Si(110) slab with H atoms on the remaining surface sites, band of the bend of SiH bonded to Ge and two Si (2 modes per cell) at the reacting site after the step SiH4(g) → SiH3* + H* (at two bonded surface atoms (bare Ge and bare Ge)), cell area 1.3 nm² by DFT-PBEsol (remark: not checked against measurements; the product may have lower forms) => infrared intensity per cell for polarization perpendicular to the surface 1.2 km/mol
NH2-functionalized (101) face of α-cristobalite SiO2 (4.9 groups/nm²), band of the rock of CH3 bonded to Si (the highest in wavenumber of 3 such; 3 modes per cell) at the reacting site after the step N-H* + SiMe3(NMe2) → N-SiMe3* + HNMe2, cell area 1.6 nm² by r²SCAN+rVV10 (remark: not checked against measurements; one of several forms of this termination; the product may have lower forms) => infrared intensity per cell for polarization perpendicular to the surface 47 km/mol